## bare monoclinic HfO2(001), surface Hf atom (bonded to 6 O; 0.9 Å below the adsorbate-free surface's top heavy atom) beside reacted HBr (split into Br (on Hf) and H (on O)), coverage 0.95 per nm²
HSE06 ΔSCF on r2SCAN+rVV10 geometries results
remark: its lab check passed, but had no case like this; the surface is metastable, as it has a lower form; its calibration, in a metal, may not carry over; other products may be lower; less sure for a transition metal in a compound
Hf 4f7/2 core-level binding energy (CLBE, from the surface's pre-adsorption vacuum level, aligned to one measured peak): 22.14 eV

## α-cristobalite SiO2(101) slab with single (Q3) silanols at a coverage of 4.9 nm⁻², Hf atom (in Br2HHfO; bonded to O and 2 Br, and to 2 O of the surface) of the adsorbed product of the step O-HfBr3* + H2O → O-HfBr2(OH)* + HBr (earlier: HfBr4 binds at O-H and loses Br as HBr), coverage 0.61 per nm²
r2SCAN ΔSCF on r2SCAN+rVV10 geometries results
remark: its lab check passed, but had no case like this; its calibration, in a metal, may not carry over; the product may have lower forms; less sure for a transition metal in a compound
Hf 4f7/2 core-level binding energy (CLBE, from the surface's pre-adsorption vacuum level, aligned to one measured peak): 22.55 eV